First-principles data

HSE06-D3(BJ)//r²SCAN+rVV10 run on amorphous SiO2 with 4.1 OH per nm², reaction O-[C4H12NSi]* + AlMe3 → O-AlMe2* + [C4H12NSi]Me (AlMe3 = trimethylaluminium) at a full inhibitor layer of bis(dimethylamino)dimethylsilane (bound by SiMe2(NMe2)2 + H* → SiC4H12N* + C2H7N; 2.1 per nm²), 1.45 nm² cell (remark: not checked against measurements; one patch of a glass that a learned potential made; the slab has a lower form) finished: saddle-point energy relative to the isolated reactants = 0.73 eV, Ea from the adsorbed state = 1.94 eV, E(adsorbed products) − E(separated reactants) = -1.41 eV